Compound, Space group, System, Method, Remark, Result
W4MoS6Te4, -, "phosphorus substitutional on sulfur (P_S) (site 2 of 6) in a sheet, 1/18 substitution", PBEsol, -, cell spin magnetic moment 0.998 μB; largest atomic spin magnetic moment 0.170 μB
Cs2V5O13, #107, "neutral oxygen vacancy (Vac_O) (site 4 of 4), supercell size: 40 atoms", r2SCAN+D3(BJ)-ATM, -, cell spin magnetic moment 2 μB; largest atomic spin magnetic moment 0.634 μB
InGa3P2As2, #25, "neutral arsenic vacancy (V_As) (next to 4 Ga), supercell size: 32 atoms", PBEsol, doubtful, cell spin magnetic moment 0.406 μB; largest atomic spin magnetic moment 0.051 μB
Sr2SbBr, R-3m, "neutral Br vacancy, 28-atom cell", TASK, doubtful, cell spin magnetic moment 0.998 μB
ZrSn4S2Se8, #156, "phosphorus substitutional on selenium (P_Se) (site 5 of 8), 1/24 substitution", rVV10, doubtful, cell spin magnetic moment 0.352 μB; largest atomic spin magnetic moment 0.059 μB
Mg2GaSbN4, #31, "gold substitutional on magnesium (Au_Mg), 1/8 substitution", r2SCAN, -, cell spin magnetic moment 1 μB; largest atomic spin magnetic moment 0.282 μB
Mg2CdZnO4, #6, "silver substitutional on cadmium (Ag_Cd) (site 1 of 2), 1/4 substitution", r2SCAN+rVV10, -, cell spin magnetic moment 1 μB; largest atomic spin magnetic moment 0.330 μB
MnAlF5, Cmcm, "Li substituting for Mn, 1 in 6", PBEsol, -, cell spin magnetic moment 24 μB; largest atomic spin magnetic moment 4.149 μB
ZnTe, #216, "tin substitutional on tellurium (Sn_Te), 1/16 substitution", r2SCAN, doubtful, cell spin magnetic moment 0.250 μB; largest atomic spin magnetic moment 0.038 μB
In2GaAlN4, #111, "neutral gallium vacancy (V_Ga), supercell size: 32 atoms", PBEsol+SOC, -, cell spin magnetic moment 2.999 μB; largest atomic spin magnetic moment 0.400 μB; maximum magnitude of the site-projected orbital moment 0.001 μB
M-carbon (C), #12, "neutral carbon vacancy (V_C) (site 4 of 4), supercell size: 32 atoms", PBEsol, -, cell spin magnetic moment 2 μB; largest atomic spin magnetic moment 0.267 μB
GaAl7N8, Fmm2, "neutral Al vacancy (site 3 of 4), 48-atom cell", TASK, "doubtful: the moment doesn't fit the electron count, so bands are partly filled on this k-mesh", cell spin magnetic moment 0.842 μB; largest atomic spin magnetic moment 0.147 μB